DFT results

compound; system; functional; remark; result
α-cristobalite SiO2(101) at a hydroxyl coverage of 4.9 nm⁻² (one OH per silanol Si); "reaction O-Ti(C5H5)(NMe2)2* + NH3 → O-Ti(C5H5)(NH2)(NMe2)* + HNMe2 (co-reactant's ligand exchange; following O-H* + TiCp(NMe2)3 → O-Ti(C5H5)(NMe2)2* + HNMe2; the grafted Ti is bonded to one O of the surface), 1.63 nm² cell"; HSE06-D3(BJ)//r2SCAN+rVV10 with a ωB97M-V cluster correction; "r2SCAN+rVV10 missed its lab check on barriers; a higher saddle may lie on the way"; "E(TS) − E(adsorbed reactants) 1.06 eV; ΔE‡ relative to separated reactants 0.31 eV; reverse activation barrier from an intermediate 0.45 eV; overall activation energy (maximum energy increase from any state to any later state, including desorption) 1.06 eV"
Pd(111) with 1.0 Br per nm² on its terrace; etch step *PdBr + *Br → PdBr2(g) (the Pd is an adatom, and takes Br from the terrace), 1.05 nm² cell; RPBE//r2SCAN+rVV10; "not checked against measurements; a higher saddle may lie on the way; another form of the site takes a further ligand with no barrier; its electronic state is in doubt; the saddle may be that of another motion"; "barrier height 0.12 eV; backward barrier from the adsorbed product state 0.23 eV"
NH2/H-terminated Si(100)-(2×1) (one of each per dimer, all NH2 on one side of the row); etch step (*Si)2(*SiH)Si(NH2) + HCl(g) → (*Si)2SiCl(NH2) + *SiH2 (HCl breaking the Si-Si dimer bond), 1.18 nm² cell; RPBE//r2SCAN+rVV10; "r2SCAN+rVV10 missed its lab check on barriers; a higher saddle may lie on the way; a proton is already shared or passed in the adsorbed state"; E(TS) − E(adsorbed reactants) 1.38 eV
SrTiO3 glass; reaction Ti-O + NH3 → Ti-NH2 + H-O of one molecule with one Ti-O bond, at the bond with the lowest transition state found; rev-vdW-DF2 on r2SCAN+rVV10 geometries; "barely checked against measurements; a learned potential made the glass; probably about 0.2 eV too low, to judge by coupled cluster on molecules; the search is unsure in glasses with a metal; the attacked bond doesn't fully break"; ΔE‡ relative to the molecule's lowest minimum beside the bond 0.18 eV